Within GGA-PBEsol, the (112̄0) surface plane of Hf-Zr-Pd-In compound HfZrPd₄In₂ (P6̄m2) (4.5 Å film) is found to have a work function of 4.52 eV. The (110) surface of LaScZn2 (P4/mmm) (7.3 Å film) was studied in AM05, where its work function equals 2.58 eV.